Computed values

With DFT (r2SCAN), we obtain for Fe2 Ga5 Ti1 in I4/mmm a net magnetic moment of 0.60 μB per atom.
With DFT (r2SCAN), we obtain for F1 H5 Rb2 Sn1 in I4mm (uniaxial [100] strain of +2.25%) a median energy of the optical transitions of 8.045 eV, an energy relative to the unstrained cell of 0.440 meV/atom and a uniaxial stress, positive in tension of 0.457 GPa.